DFT results

rhombohedral Cs2RbAg3P2 (#166), temperature: 300, mass of: Cs, mass: 39.1 by Boltzmann equation in r2SCAN+rVV10, with Cs's mass set to 39.1 → share of κ_lat due to interband phonon tunnelling at 300 K (r2SCAN, Boltzmann equation, mass substitution on one element) 22.82 %, four-phonon contribution to the total scattering rate of heat-carrying phonons at 300 K with one element's mass modified (BTE, r2SCAN) 27.9 %, mean free path above which phonons carry half of the heat at 300 K (Boltzmann transport equation, r²SCAN, altered mass for one element) 5.3 nm, lattice thermal conductivity along the a axis at 300 K from the Boltzmann transport equation in r2SCAN with the atomic mass of one element changed 0.52 W/(m K), phonon thermal conductivity along the b axis at T = 300 K from r²SCAN Boltzmann transport calculations with the mass of one atomic species modified 0.52 W/(m K), lattice thermal conductivity along the c axis at 300 K (BTE, r2SCAN, one element's mass modified) 0.46 W/(m K)
ZnBe3Te4 (P-43m), temperature: 300, mass of: Zn, mass: 112.4 by Boltzmann equation in r2SCAN, with Zn's mass set to 112.4 → share of κ_lat due to interband phonon tunnelling at 300 K (r2SCAN, Boltzmann equation, mass substitution on one element) 0.91 %, four-phonon contribution to the total scattering rate of heat-carrying phonons at 300 K with one element's mass modified (BTE, r2SCAN) 7.2 %, mean free path above which phonons carry half of the heat at 300 K (Boltzmann transport equation, r²SCAN, altered mass for one element) 136.8 nm, lattice thermal conductivity along the a axis at 300 K from the Boltzmann transport equation in r2SCAN with the atomic mass of one element changed 17.95 W/(m K), phonon thermal conductivity along the b axis at T = 300 K from r²SCAN Boltzmann transport calculations with the mass of one atomic species modified 17.95 W/(m K), lattice thermal conductivity along the c axis at 300 K (BTE, r2SCAN, one element's mass modified) 17.95 W/(m K)